Crystal & System & Method & Remark & Result \\
\hline
amorphous-like RuO₂ layer on Ru(0001) with 3.8 surface OH per nm² (modelling Ru's native oxide) & reaction C3H9Si* + H2O → C3H10OSi + H* at a full inhibitor layer of (dimethylamino)trimethylsilane (bound by SiMe3(NMe2) + H* → SiC3H9* + C2H7N; 2.5 per nm²), cell footprint 1.57 nm² & optB88-vdW//r2SCAN+rVV10 & r2SCAN+rVV10 missed its lab check on layers' densities and losses; a higher saddle may lie on the way; a lower path may exist; its electronic state is in doubt; one patch of a glass that a learned potential made & ETS − EIS, with the adsorbed state as initial state (IS) 1.94 eV; energy of the transition state with respect to the separated reactants 1.16 eV \\
rutile SnO₂(110) with 4.7 nm⁻² terminal OH and 4.7 nm⁻² bridging OH & reaction O-H* + MoO2Cl2 → O-MoO2Cl* + HCl, cell footprint 1.29 nm² & rev-vdW-DF2//r2SCAN+rVV10 & r2SCAN+rVV10 missed its lab check on barriers; sensitive to the slab's thickness & ETS − EIS, with the adsorbed state as initial state (IS) 0.71 eV; energy of the transition state with respect to the separated reactants 0.03 eV \\
Cu(111) (clean surface) & reaction Ru(acac)3 → C15H20O6Ru* + H* (by C-H scission; Ru(acac)3 = tris(acetylacetonato)ruthenium), cell footprint 1.48 nm² & rev-vdW-DF2//r2SCAN+rVV10 & r2SCAN+rVV10 missed its lab check on barriers; a lower, reacted state exists & ETS − EIS, with the adsorbed state as initial state (IS) 0.82 eV \\
Mo(110) (clean surface) & reaction MoO2Cl2 → MoO2Cl* + Cl* at a full inhibitor layer of pyridine (bound by pyridine → C5H4N* + ½ H2; 4.6 per nm²), cell footprint 1.54 nm² & r2SCAN+rVV10 & not checked against measurements; the adsorbed precursor is ionized, so this holds only at about one per cell & ETS − EIS, with the adsorbed state as initial state (IS) 0.84 eV \\